First-principles data

low-density non-crystalline InGaZnO₄ (mass density 5.53 g/cm³), O atom (bonded to 2 In and 1 Ga; 3.96 Å from the defect) at an O vacancy (charge 0; the missing O was bonded to 2 In and 2 Zn; nearest metals In at 1.6 Å, In at 1.9 Å, Zn at 2.4 Å, Zn at 3.1 Å and Ga at 3.6 Å) by DFT-r2SCAN (remark: not checked against measurements; a learned potential made the glass; with the core hole its sign may differ) -> initial-state O 1s binding-energy shift (relative to its element's mean in the defect-free film) 0.13 eV, initial-state O 1s binding-energy shift (relative to the same atom without the defect) -0.12 eV
C interstitial at the asymmetric 70° (10 -6 -4 1)/(8 -6 -2 -9) grain boundary in hcp Ru, position 79 in the MLIP stability order of 94 sites (most stable = 1), coverage of 0.99 solute atoms per nm² by DFT-r2SCAN -> shortest C-Ru distance 1.97 Å, Bader charge of the C solute -0.87 e, Voronoi volume of the C solute 8.2 Å³
regular network Hf-O bond near the interface of a-In₂O₃ with an a-HfO₂ overlayer, 2.0 Å into the amorphous HfO2 from interface 1, total charge 0, reaction: Hf-O + H2 → Hf-H + H-O by r2SCAN+rVV10 (remark: one path at one site in one model; an end point may not be fully relaxed; not checked against measurements) -> forward barrier 1.38 eV
Si(111):H (1 H per top Si), etch step (*Si)SiH(OH)2 + HCl(g) → *SiH + SiHCl(OH)2(g) (HCl breaking the last Si-Si back bond), 1.15 nm² slab model by rev-vdW-DF2//r2SCAN+rVV10 (remark: not checked against measurements) -> adsorption energy before reaction (negative if bound) -0.29 eV, reaction energy (from the separated reactants to the separated products) -0.74 eV, reaction energy (from the separated reactants to the adsorbed products, before desorption) -1.00 eV, desorption energy of the gaseous product 0.26 eV
gaseous Htfac, name: trifluoroacetylacetone (enol) by ωB97M-V//ωB97X-D3(BJ) -> C 2p share of the extra electron's orbital in the relaxed anion 64 %, O 2p share of the extra electron's orbital in the relaxed anion 24 %, root-mean-square radius of the extra electron's orbital in the relaxed anion 2.0 Å
elementary step NH₃(ads) + I(ads) → NH₂(ads) + HI(ads) on the Si-terminated (10-12) surface of TaSi₂ by harmonic transition-state theory on RPBE//rev-vdW-DF2 -> log10 of the backward rate constant in s⁻¹ (300 °C, per site at unit coverages) 6.6
RhSi [Pnma], 0.2 at.% excess Rh by PBEsol + dilute-defect thermodynamics (remark: the same calculation in r2SCAN missed its lab check on diffusion in compounds) -> effective activation energy at 300 °C of diffusion by the Si vacancy, formation plus migration (along c) 2.46 eV, effective activation energy at 300 °C of diffusion by the Si interstitial, formation plus migration (along c) 4.97 eV
V₃B₂ [P4/mbm], (111) surface orientation, in-plane transport direction orthogonal to [10-1], no grain boundaries, purely diffuse surface scattering by r2SCAN + a Boltzmann size-effect model (remark: not checked against measurements; its bulk resistivity comes from a calculation that missed its lab check) -> square-wire resistivity at 295 K (5 nm wide) 47.1 μΩ cm, square-wire resistivity at 295 K (10 nm wide) 28.9 μΩ cm, square-wire resistivity at 295 K (20 nm wide) 19.7 μΩ cm
unimolecular decomposition of IrHCl(g) to IrH(g) and Cl(g) by PBE0-D3(BJ)//ωB97X-D3(BJ) (remark: not checked against measurements) -> bond dissociation energy at 0 K 3.38 eV
a-SiO₂ surface at a coverage of 4.1 OH/nm², band of the twist of CH2 bonded to C and Si (mixed with the rock of CH3 bonded to C; the higher in wavenumber of 2 such; one mode per cell) at the reacting site after the step O-H* + Si(nPr)(OMe)3 → O-Si(nPr)(OMe)2* + MeOH, A_cell = 1.5 nm² by r2SCAN+rVV10 (remark: such values missed their lab check in r2SCAN+rVV10; one small patch, and a learned potential made the glass; the product may have lower forms) -> harmonic wavenumber 1236 cm-1, harmonic wavenumber with D in place of H 1005 cm-1
PtHg₄ [Im-3m], structure optimized with r2SCAN by PBEsol + Boltzmann transport with a constant mean free path (remark: not checked against measurements) -> transverse orbital magnetoresistance Δρ/ρ (averaged over three axes, with field times mean free path at 100 T nm) 2.4 %, transverse orbital magnetoresistance Δρ/ρ (averaged over three axes, with field times mean free path at 1000 T nm) 110 %, longitudinal orbital magnetoresistance Δρ/ρ (averaged over three axes, with field times mean free path at 100 T nm) 1.4 %, longitudinal orbital magnetoresistance Δρ/ρ (averaged over three axes, with field times mean free path at 1000 T nm) 25 %
a shorted capacitor of polar (Pca21) Hf0.5Zr0.5O2 (001) between Mo-ended MoN(0001) electrodes, 8 cation planes thick, ordered alloy, NiAs-type MoN strained to fit the film, abrupt single-domain model, polarization counted from cubic fluorite by TASK on r2SCAN+rVV10 geometries (remark: the same calculation in r2SCAN+rVV10 missed its lab check; the electrode is strained by up to 8.1%; includes any change in the interface's bonding) -> change in the electron barrier on polarization switching (pointing away from the electrode minus toward it) -0.81 eV
polar orthorhombic (Pca21) Hf0.5Zr0.5O2 with Mg on 3.12% of the cation sites and compensating vacancies on 1.56% of the O sites, (111) film at -1% biaxial strain, one quasi-random Zr16Hf15MgO63 cell, single domain, axis 1 the long one and 3 along the polarization as counted from fluorite by r2SCAN+rVV10 (remark: not checked against measurements) -> elastic constant C11 399 GPa, elastic constant C22 399 GPa, elastic constant C33 392 GPa, elastic constant C23 134 GPa, elastic constant C13 125 GPa, elastic constant C12 159 GPa
reaction Si2* → 2 Si* on Si-terminated NiSi2(111) by r2SCAN+rVV10//rev-vdW-DF2 (remark: the same calculation in rev-vdW-DF2 missed its lab check; an adsorbate's atoms are at most weakly bonded to each other) -> activation barrier from the adsorbed reactant 0.07 eV
ZrO₂ in the tetragonal P42/nmc structure with Dy replacing 6.25% of the cations, charge-balanced by vacancies on 1.56% of the O sites, 0 GPa, Zr₃₀Dy₂O₆₃ quasirandom supercell, single configuration by DFT-PBEsol (remark: the same calculation in r2SCAN+rVV10 missed its lab check) -> mean static permittivity (at fixed strain) 43.5, lowest principal static permittivity (at fixed strain) 22.7, middle principal static permittivity (at fixed strain) 52.9, highest principal static permittivity (at fixed strain) 55.0
LaAl4 [I4/mmm], r2SCAN structure by r2SCAN with spin–orbit coupling + Boltzmann transport with a constant mean free path (remark: not checked against measurements) -> transverse orbital magnetoresistance Δρ/ρ (averaged over three axes, with field times mean free path at 100 T nm) 1.6 %, transverse orbital magnetoresistance Δρ/ρ (averaged over three axes, with field times mean free path at 1000 T nm) 36 %, longitudinal orbital magnetoresistance Δρ/ρ (averaged over three axes, with field times mean free path at 100 T nm) 0.65 %, longitudinal orbital magnetoresistance Δρ/ρ (averaged over three axes, with field times mean free path at 1000 T nm) 14 %